{"compound": "indium gallium oxide (amorphous, 2 In per 1 Ga)", "system": "O atom (neighbours Ga at 1.93 Å (which has 5 O), In at 2.11 Å (6 O), In at 2.18 Å (5 O); 1.87 Å from the defect) at an O vacancy (charge +2; the missing O was bonded to 3 In and 1 Ga; nearest metals Ga at 2.1 Å, In at 2.2 Å, In at 2.6 Å, In at 2.6 Å and Ga at 3.3 Å), smeared by 1 eV, energy axis anchored to the peak position measured for ZnO", "method": "LAK with a full core hole on r²SCAN geometries", "remark": "such values missed their lab check; a learned potential made the glass", "onset of the O K-edge absorption (where the cross-section reaches 0.25 Mb) [eV]": 531.51, "centroid of the O K-edge absorption (over 528 to 548 eV) [eV]": 538.39, "peak energy of the O K-edge absorption (1st of 3 peaks) [eV]": 534.1, "peak energy of the O K-edge absorption (2nd of 3 peaks) [eV]": 539.3, "peak energy of the O K-edge absorption (3rd of 3 peaks) [eV]": 545.9}
{"compound": "a-InGaZnO4 obtained at a quenching rate of 3 K ps⁻¹", "system": "O atom (neighbours Ga at 1.95 Å (which has 4 O), Ga at 2.00 Å (4 O), In at 2.07 Å (4 O), Zn at 2.11 Å (5 O); 2.44 Å from the defect) at an O vacancy (charge +2; the missing O was bonded to 2 In, 1 Ga and 1 Zn; nearest metals Zn at 2.0 Å, In at 2.4 Å, Ga at 2.6 Å, In at 2.8 Å and Zn at 3.2 Å), smeared by 1 eV, energy axis anchored to the peak position measured for ZnO", "method": "r²SCAN with a full core hole", "remark": "such values missed their lab check; a learned potential made the glass", "onset of the O K-edge absorption (where the cross-section reaches 0.25 Mb) [eV]": 531.98, "centroid of the O K-edge absorption (over 528 to 548 eV) [eV]": 538.66, "peak energy of the O K-edge absorption (1st of 2 peaks) [eV]": 535.3, "peak energy of the O K-edge absorption (2nd of 2 peaks) [eV]": 543.6}
{"compound": "indium zinc oxide (amorphous, 2 In per 1 Zn)", "system": "mean spectrum of 8 random O atoms, pristine, quenched model 1, 1 eV broadening, energies calibrated against the measured ZnO peak", "method": "r²SCAN with a full core hole", "remark": "such values missed their lab check; a learned potential made the glass", "onset of the O K-edge absorption (where the cross-section reaches 0.25 Mb) [eV]": 531.47, "centroid of the O K-edge absorption (over 528 to 548 eV) [eV]": 538.31, "peak energy of the O K-edge absorption (the only peak) [eV]": 534.4}
{"compound": "a-In–Ga–Zn–O with cation ratio In:Ga:Zn = 10:1:1", "system": "O atom (of a hydroxyl; neighbours In at 2.16 Å (which has 5 O), In at 2.29 Å (6 O), In at 2.46 Å (6 O); H at 0.972 Å; 0.97 Å from the defect) at interstitial H (charge +1; as a hydroxyl; nearest metals In at 2.7 Å, In at 2.7 Å, In at 2.7 Å, In at 3.2 Å and In at 3.2 Å), smeared by 1 eV, energy axis anchored to the peak position measured for ZnO", "method": "r²SCAN with half a core hole", "remark": "such values missed their lab check; a learned potential made the glass; the structure isn't a minimum in HSE06", "onset of the O K-edge absorption (where the cross-section reaches 0.25 Mb) [eV]": 533.64, "centroid of the O K-edge absorption (over 528 to 548 eV) [eV]": 539.69, "peak energy of the O K-edge absorption (1st of 2 peaks) [eV]": 537.4, "peak energy of the O K-edge absorption (2nd of 2 peaks) [eV]": 543.2}
{"compound": "a-In–Ga–Zn–O with cation ratio In:Ga:Zn = 1:3:6", "system": "O atom (neighbours Ga at 1.86 Å (which has 4 O), Ga at 1.88 Å (4 O), Zn at 1.90 Å (4 O)), pristine, quenched model 5, 1 eV broadening, energies calibrated against the measured ZnO peak", "method": "LAK with a full core hole on r²SCAN geometries", "remark": "such values missed their lab check; a learned potential made the glass", "onset of the O K-edge absorption (where the cross-section reaches 0.25 Mb) [eV]": 532.76, "centroid of the O K-edge absorption (over 528 to 548 eV) [eV]": 538.63, "peak energy of the O K-edge absorption (1st of 2 peaks) [eV]": 535.1, "peak energy of the O K-edge absorption (2nd of 2 peaks) [eV]": 546.8}
{"compound": "indium gallium oxide (amorphous, 1 In per 2 Ga)", "system": "random O atom, pristine", "method": "r²SCAN with a full core hole", "remark": "such values missed their lab check; a learned potential made the glass", "onset of the O K-edge absorption (where the cross-section reaches 0.25 Mb, with 1 eV broadening, calibrated to ZnO's measured peak, mean over the 8 sites where it's bonded to 2 In and 2 Ga) [eV]": 532.27, "onset of the O K-edge absorption (where the cross-section reaches 0.25 Mb, with 1 eV broadening, calibrated to ZnO's measured peak, mean over the 4 sites where it's bonded to 3 In and 1 Ga) [eV]": 532.06, "onset of the O K-edge absorption (where the cross-section reaches 0.25 Mb, with 1 eV broadening, calibrated to ZnO's measured peak, mean over the 21 sites where it's bonded to 1 In and 2 Ga) [eV]": 532.44, "centroid of the O K-edge absorption (over 528 to 548 eV, with 1 eV broadening, calibrated to ZnO's measured peak, mean over 64 sites) [eV]": 538.67, "centroid of the O K-edge absorption (over 528 to 548 eV, with 1 eV broadening, calibrated to ZnO's measured peak, lowest of 64 sites) [eV]": 538.01, "centroid of the O K-edge absorption (over 528 to 548 eV, with 1 eV broadening, calibrated to ZnO's measured peak, highest of 64 sites) [eV]": 539.54}
{"compound": "a-In–Ga–Zn–O with cation ratio In:Ga:Zn = 2:1:2", "system": "O atom (neighbours Ga at 1.83 Å (which has 4 O), Zn at 1.98 Å (4 O), In at 2.25 Å (5 O)), pristine, quenched model 7, 1 eV broadening, energies calibrated against the measured ZnO peak", "method": "r²SCAN with a full core hole", "remark": "such values missed their lab check; a learned potential made the glass", "onset of the O K-edge absorption (where the cross-section reaches 0.25 Mb) [eV]": 531.61, "centroid of the O K-edge absorption (over 528 to 548 eV) [eV]": 538.05, "peak energy of the O K-edge absorption (1st of 3 peaks) [eV]": 533.4, "peak energy of the O K-edge absorption (2nd of 3 peaks) [eV]": 535.4, "peak energy of the O K-edge absorption (3rd of 3 peaks) [eV]": 541.1}
{"compound": "amorphous Ga-Zn oxide (Ga:Zn = 5:1)", "system": "O atom (neighbours Ga at 1.85 Å (which has 4 O), Ga at 1.91 Å (5 O), Ga at 1.95 Å (5 O)), defect-free, quenched sample 5, 1 eV broadening, energy scale calibrated to ZnO's measured peak", "method": "r²SCAN with half a core hole", "remark": "such values missed their lab check; a learned potential made the glass", "onset of the O K-edge absorption (where the cross-section reaches 0.25 Mb) [eV]": 532.93, "centroid of the O K-edge absorption (over 528 to 548 eV) [eV]": 539.43, "peak energy of the O K-edge absorption (1st of 3 peaks) [eV]": 535.3, "peak energy of the O K-edge absorption (2nd of 3 peaks) [eV]": 542.6, "peak energy of the O K-edge absorption (3rd of 3 peaks) [eV]": 544.6}